Simulation summary

According to MEAM (force field), Cu3Au-type MnNi3 ((001) plane strained biaxially by -0.75%) has an energy relative to the unstrained structure of 0.851 meV/atom and a mean in-plane stress (negative in compression) of -1.630 GPa.
According to LAK, TiSiC2 in P6_3mc (+3% [0001] uniaxial strain) has an energy relative to the unstrained structure of 10.96 meV/atom and a uniaxial stress (+ tensile, − compressive) of 9.639 GPa.
According to MACE-MPA-0 (machine-learned potential), an atomically thin sheet of iridium oxide (ε_biax = +0.5% in plane) has an energy relative to the unstrained structure of 0.645 meV/atom and an average in-plane stress (tensile positive) of 0.726 N/m.
According to PET-OMat-S (machine-learned potential), PdHg2Zn in Pmm2 ((001) biaxial strain, ε_∥ = +3%, ε_⊥ = 0) has an energy relative to the unstrained structure of 14.47 meV/atom and a mean in-plane stress (negative in compression) of 3.668 GPa.
According to PBE, an atomically thin sheet of SnMgO2 (uniaxial Δa/a_0 = +1.5%, with a the shortest lattice vector) has an energy relative to the unstrained structure of 0.734 meV/atom and a σ_2D (uniaxial, tensile positive) of 0.441 N/m.
According to PBE+D3(BJ), ordered WS1.75Se0.25 in P3m1 (+0.8% [1-100] uniaxial strain) has an energy relative to the unstrained structure of 0.726 meV/atom and a uniaxial stress (+ tensile, − compressive) of 1.826 GPa.
According to PBE, In2GaAlO6 in R3 (+2.25% [0001] uniaxial strain) has an energy relative to the unstrained structure of 3.833 meV/atom and a uniaxial stress (+ tensile, − compressive) of 5.125 GPa.
At the PBEsol level, Ga5AlN6 in P3m1 ((0001) plane strained biaxially by +2.4%) shows an energy relative to the unstrained structure of 16.38 meV/atom and a mean in-plane stress (negative in compression) of 9.514 GPa.
At the Stillinger-Weber (force field) level, Hg6S2Se3Te in P3m1 (+2% biaxial strain in the (0001) plane, other dimensions held) shows an energy relative to the unstrained structure of 8.071 meV/atom and a mean in-plane stress (negative in compression) of 2.255 GPa.
According to PBEsol, InGaO3 in R3c (shear strain of +3.6% between the [1-100] and [11-20] directions) has an energy relative to the unstrained structure of 3.719 meV/atom and a shear stress of 2.981 GPa.
According to PET-OMAD-S (machine-learned potential), ordered Ta0.5Nb0.5Al5 in P312 ((0001) plane strained biaxially by +2.25%) has an energy relative to the unstrained structure of 9.135 meV/atom and a mean in-plane stress (negative in compression) of 3.801 GPa.
According to MACE-MPA-0 (machine-learned potential), V3CrO8 in Cmmm ((001) plane strained biaxially by +0.5%) has an energy relative to the unstrained structure of 0.313 meV/atom and a mean in-plane stress (negative in compression) of 1.030 GPa.
According to PBE, CuAu-ordered Ga0.5Al0.5N ((001) plane strained biaxially by +2%) has an energy relative to the unstrained structure of 6.790 meV/atom and a mean in-plane stress (negative in compression) of 4.870 GPa.
According to PET-MAD-S 1.6 (machine-learned potential), a sheet of WMoO6 (+2% biaxial strain in its plane) has an energy relative to the unstrained structure of 12.09 meV/atom and an average in-plane stress (tensile positive) of 5.427 N/m.
At the MACE-MPA-0 (machine-learned potential) level, ordered In0.5Al0.5Sb in Cm (-1% [001] uniaxial strain) shows an energy relative to the unstrained structure of 0.510 meV/atom and a uniaxial stress (+ tensile, − compressive) of -0.494 GPa.
At the PET-OMat-S (machine-learned potential) level, TiB in Pnma (+1% biaxial strain in the (001) plane, other dimensions held) shows an energy relative to the unstrained structure of 3.274 meV/atom and a mean in-plane stress (negative in compression) of 4.815 GPa.
According to AM05, tungsten(VI) oxide in Pm-3m ((001) plane strained biaxially by +0.5%) has an energy relative to the unstrained structure of 1.276 meV/atom and a mean in-plane stress (negative in compression) of 3.362 GPa.
According to PET-OMat-S (machine-learned potential), Co2Cu3Al2 in R3m ((0001) plane strained biaxially by +0.5%) has an energy relative to the unstrained structure of 0.464 meV/atom and a mean in-plane stress (negative in compression) of 1.189 GPa.
At the PBEsol level, ε-iron monosilicide in P2_13 (-1.5% [111] uniaxial strain) shows an energy relative to the unstrained structure of 3.157 meV/atom and a uniaxial stress (+ tensile, − compressive) of -6.241 GPa.
At the PET-OMat-S (machine-learned potential) level, CrNiSb in P-62m ((0001) plane strained biaxially by -0.5%) shows an energy relative to the unstrained structure of 0.223 meV/atom and a mean in-plane stress (negative in compression) of -0.447 GPa.
According to EAM (force field), Co2Ni2Cu in R3m (+1.5% biaxial strain in the (0001) plane) has an energy relative to the unstrained structure of 5.056 meV/atom and a mean in-plane stress (negative in compression) of 4.612 GPa.
According to SevenNet-0 (machine-learned potential), TiPdGe in P-62m ((0001) plane strained biaxially by -1.5%) has an energy relative to the unstrained structure of 2.413 meV/atom and a mean in-plane stress (negative in compression) of -1.711 GPa.
According to PET-OMat-S+D3(BJ) (machine-learned potential), an atomically thin sheet of thallium gallium telluride (+1.5% in-plane uniaxial strain perpendicular to the shortest lattice vector) has an energy relative to the unstrained structure of 1.104 meV/atom and a σ_2D (uniaxial, tensile positive) of 0.596 N/m.
According to PBEsol, Co5Pd in R32 (-3% uniaxial strain along [1-100]) (remark: doubtful) has an energy relative to the unstrained structure of 9.460 meV/atom.
According to PET-OMAD-S (machine-learned potential), Sc3TiN4 in Pm-3m ((110) plane strained biaxially by -0.75%) has an energy relative to the unstrained structure of 2.039 meV/atom and a mean in-plane stress (negative in compression) of -4.155 GPa.
At the PBEsol level, Pb2Ti4O9F2 in C2/m (shear strain of +3.38% between the [010] and [100] directions) shows an energy relative to the unstrained structure of 2.553 meV/atom and a shear stress of 1.958 GPa.
At the PET-OMAD-S (machine-learned potential) level, Co2ZrSi6 in P-3m1 (-2% biaxial strain in the (11-20) plane) shows an energy relative to the unstrained structure of 10.15 meV/atom and a mean in-plane stress (negative in compression) of -5.855 GPa.
According to LDA, ordered Mg0.25Zn0.75O in Amm2 (under uniaxial strain of +2.25% in the [001] direction, other dimensions fixed) has an energy relative to the unstrained structure of 3.331 meV/atom and a uniaxial stress (+ tensile, − compressive) of 3.879 GPa.
At the EAM (force field) level, TaW2Mo in P2/m ((001) plane strained biaxially by +0.75%) shows an energy relative to the unstrained structure of 2.612 meV/atom and a mean in-plane stress (negative in compression) of 3.402 GPa.
At the PBE+D3(BJ) level, selenium in P3_121 (shear strain of +4.5% between the [11-20] and [1-100] directions) shows an energy relative to the unstrained structure of 2.063 meV/atom and a shear stress of 0.593 GPa.
According to PET-OMAD-S (machine-learned potential), HfZrTi2Si4 in Pm (+3% [010] uniaxial strain) has an energy relative to the unstrained structure of 7.972 meV/atom and a uniaxial stress (+ tensile, − compressive) of 5.578 GPa.
According to PBEsol, WS3 in Pm-3m (+3% biaxial strain in the (001) plane) (remark: doubtful) has an energy relative to the unstrained structure of 30.83 meV/atom.